When NiMnP2O7 in #5 is calculated with r²SCAN+U, the maximum local magnetic moment is 4.24 Bohr magnetons, the J_s is 0.00 T and the FM stabilisation energy against the most favourable competing order is -3 meV per magnetic atom.
When LaPtSi3 in #107 is calculated with r²SCAN, the E_f is -0.88 eV atom⁻¹.